Simulation summary

Calculations on Rh migration by the vacancy mechanism in ZrC (Fm-3m) (on Zr's site, paired with a vacancy of Zr) with PBEsol on r2SCAN geometries (remark: the same calculation in r2SCAN missed its lab check; a lower path may be missing) yield an activation energy of diffusion at a fixed vacancy concentration of 3.29 eV.

With r2SCAN with semicore states, we obtain for an O atom (bonded to 2 In, 1 Ga and 1 Zn at 1.94 to 2.18 Å) in amorphous In-Ga-Zn oxide (In:Ga:Zn = 2:1:2) (defect-free, quenched sample 6) (remark: such values missed their lab check; a learned potential made the glass) a ¹⁷O quadrupole coupling constant (C_Q) of -1.99 MHz.